DFT results

Calculations on TaFeNiAl (F-43m) with DFT (r2SCAN) yield a logarithmic volume derivative of the magnetic moment of 0.69 and a modulus of hydrostatic compression of 202 GPa. Calculations on Cu3PtO6 (R3) with hybrid DFT (HSE06) yield a theoretical band gap of 0.52 eV. Calculations on YGaGe (P3m1) with DFT (r2SCAN) yield a stiffness matrix element C11 of 164 GPa, a stiffness matrix element C12 of 58.4 GPa, a stiffness matrix element C13 of 47.6 GPa, a stiffness matrix element C33 of 87.0 GPa, a stiffness matrix element C44 of 58.6 GPa and a stiffness matrix element C14 of -19.3 GPa. With hybrid DFT (HSE06), we obtain for RaFe2P2 (I4/mmm) a theoretical band gap of 0.11 eV.